Computed values

elemental silicon, (Se_Si–Bi_Si) defect complex, charge 0, spin 1/2, about C3v symmetry, nucleus: Si with 4 Si at 2.36 to 2.37 Å, 5.81 Å from the atom with the most spin, mean of 6 alike / r2SCAN on HSE06 geometries (remark: probably depends on the cell's size) / site spin magnetisation (Voronoi-cell integration) 0.008 electrons
diamond (carbon), (Si_C–N_C) defect complex, charge 0, spin 1/2, about Cs symmetry, nucleus: C with 4 C at 1.49 to 1.55 Å, 1.49 Å from the atom with the most spin / r2SCAN on HSE06 geometries / site spin magnetisation (Voronoi-cell integration) -0.009 electrons
α-aluminum(III) oxide, (Zn_Al–C_Al) defect complex, charge -1, spin 1/2, about C1 symmetry, nucleus: Al with 6 O at 1.75 to 2.12 Å, 3.09 Å from the atom with the most spin / r2SCAN on HSE06 geometries / site spin magnetisation (Voronoi-cell integration) 0.008 electrons
aluminium nitride, (Ti_Al–Hf_Al) defect complex, charge 0, spin 1, about C1 symmetry, nucleus: Hf with 4 N at 2.02 to 2.09 Å, part of the defect, 2.91 Å from the atom with the most spin / r2SCAN on HSE06 geometries / site spin magnetisation (Voronoi-cell integration) 0.277 electrons
m-hafnium(IV) oxide, (Cu_i–Sc_Hf) defect complex, charge -1, spin 1/2, about C1 symmetry, nucleus: Hf with 7 O at 2.08 to 2.26 Å and 1 Cu at 2.68 Å, 2.68 Å from the atom with the most spin / PBEsol on HSE06 geometries (remark: this charge is never the stable one) / site spin magnetisation (Voronoi-cell integration) 0.087 electrons
ordered Hf0.5Zr0.5O2 (space group No. 7), Ag_Hf defect, polar orthorhombic phase, Hf and Zr in alternate (001) planes, charge 0, spin 1/2, about C1 symmetry, nucleus: Zr with 7 O at 2.09 to 2.26 Å, 2.09 Å from the atom with the most spin / r2SCAN on HSE06 geometries / site spin magnetisation (Voronoi-cell integration) -0.005 electrons
rutile SnO2 (space group P42/mnm), N on O's site next to N on O's site, charge -1, spin 1/2, about Cs symmetry, nucleus: Sn with 6 O at 2.04 to 2.07 Å, 4.7 Å from the atom with the most spin / DD-PBE0 on HSE06 geometries / site spin magnetisation (Voronoi-cell integration) -0.001 electrons
zinc-blende Si0.5Ge0.5, Co_i defect, an ordered alloy, charge +1, spin 1, about Td symmetry, nucleus: Ge with 4 Si at 2.40 Å, 4.86 Å from the atom with the most spin, mean of 4 alike / PBEsol on HSE06 geometries / site spin magnetisation (Voronoi-cell integration) 0.000 electrons
rutile titanium(IV) oxide (space group No. 136), Hg_Ti defect, charge -1, spin 1/2, about Ci symmetry, nucleus: Hg with 6 O at 2.11 to 2.31 Å, part of the defect and with the most spin / DD-PBE0 on HSE06 geometries (remark: this charge is never the stable one) / site spin magnetisation (Voronoi-cell integration) 0.243 electrons
β-gallium sesquioxide (space group No. 12), (Sn_Ga–Li_Ga) defect complex, charge +1, spin 1, on the Ga site with 4 O at a mean 1.84 Å and the Ga site with 6 O at a mean 2.00 Å, about Cs symmetry, nucleus: Ga with 4 O at 1.82 to 1.86 Å, 3.31 Å from the atom with the most spin, mean of 2 alike / PBEsol on HSE06 geometries / site spin magnetisation (Voronoi-cell integration) -0.001 electrons
hexagonal lanthanum sesquioxide (space group No. 164), (Hf_La–Hf_La) defect complex, charge +1, spin 1/2, about C1 symmetry, nucleus: La with 7 O at 2.40 to 2.85 Å, 5.08 Å from the atom with the most spin / r2SCAN on HSE06 geometries (remark: this charge is never the stable one) / site spin magnetisation (Voronoi-cell integration) 0.053 electrons
hafnon (hafnium(IV) silicate), (H_i–La_Hf) defect complex, charge +1, spin 1/2, about C1 symmetry, nucleus: Hf with 8 O at 2.03 to 2.30 Å, 2.08 Å from the atom with the most spin / DD-PBE0 on HSE06 geometries (remark: the defect's images may have set the spin's place) / site spin magnetisation (Voronoi-cell integration) -0.013 electrons